| Compound | Space group | Case | Theory | Remark | Result | experiment |
|---|---|---|---|---|---|---|
| 8H-ZnS | P63mc | -1% biaxial strain in the (0001) plane | HSE06@PBE | - | calculated band gap 3.4 eV | unstrained ZnS (8H, P63mc): band gap 3.83 eV |
| Ga₄In₄SSe₇ | P3m1 | - | PBE+D3(BJ) | - | calculated band gap 0.4 eV | - |
| AlGaSc₂N₄ | P3m1 | - | PBEsol | doubtful | hole mass (harmonic mean over directions) 0.817 m_e | - |
| SnSi₃Ge₄ | Pmm2 | (001) in-plane biaxial strain of -1% | PET-OMat-S (machine-learned potential) | - | energy relative to the unstrained cell 1.689 meV/atom; mean in-plane stress, positive in tension -1.160 GPa | - |
| Co₃Ti₃Ge₂Si | P6̄ | - | LDA | - | density of states within about 0.2 eV of the Fermi level 0.798 states/eV per atom | - |
| PtZnF₆ | R3̄ | constrained to the NiPtF₆ lattice | PBE | - | mean distance to the nearest neighbour 1.973 Å; mean distance from the Zn site to its 6 nearest neighbours 2.044 Å | - |
| Mo9CoB6 | I4/m | - | PBE | - | volume 11 Å³/atom | - |
| Zn₂SbI | P3m1 | - | PBE+D3(BJ) | - | bulk modulus 29 GPa | - |
| antiperovskite ZnFe₃N | - | - | PBEsol | - | density of states within about 0.2 eV of the Fermi level 0.930 states/eV per atom; spin polarisation near the Fermi level 3.66 %; largest spin moment on one atom 1.553 μB | - |
| Zn₆MgO₇ | C2/m | - | LDA | - | formation energy -1.9 eV/atom | - |
| Ge₃Si₃N₈ | Imm2 | (001) in-plane biaxial strain of +2% | r2SCAN | - | longest distance from N to its first shell of neighbours 2.009 Å; strain normal to the (001) plane -1.533 % | - |
| α-SnS | - | - | HSE06@PBE | - | calculated band gap 1.4 eV | band gap 1.07 eV |